First-principles data

N/Mo(100) with 1.3 N atoms nm⁻² adsorbed on the originally clean surface, lateral cell area of 0.79 nm² | r2SCAN+rVV10 (remark: from a provisional projection; r2SCAN+rVV10's magnetism here may be an artefact) | ICOHP_avg,before of retained Mo–Mo back bonds for surface Mo that ends up bonded to 1 added N -2.16 eV | ⟨ICOHP⟩ of intact Mo–Mo backbonds, after modification, surface Mo with 1 added N -1.82 eV